Calculated properties

Crystal, Case, Functional, Remark, "Base-10 logarithm of the per-site forward rate in s⁻¹ at 250 °C, assuming no reverse reaction"
"SiOCH model surface of methylated a-SiO2 (2.8 Si-CH3/nm², 1.4 OH/nm²)", "reaction O-H* + Mo(C6H6)2 → O-Mo(C6H6)(C6H6·H)*, 1.45 nm² surface unit cell, gas-phase pressure of 10 Pa", transition-state theory on HSE06-D3(BJ)//r2SCAN+rVV10, r2SCAN+rVV10 missed its lab check on sticking probabilities; a lower path may exist; a structure isn't fully relaxed; one patch of a glass that a learned potential made; the slab may have a lower form, -8.0
clean Mo(110), "reaction Mo(cht)(CO)3 → Mo(cht)(CO)2* + CO* (Mo(cht)(CO)3 = tricarbonyl(cycloheptatriene)molybdenum) at a full inhibitor layer of acetylacetone (enol) (bound by Hacac → C5H7O2* + ½ H2; 3.3 per nm²), less one molecule per cell,, 1.54 nm² surface unit cell, gas-phase pressure of 10 Pa", transition-state theory on r2SCAN+rVV10, not checked against measurements; a higher saddle may lie on the way; no saddle was found; the products lie above the transition state; with estimated vibrations, 4.1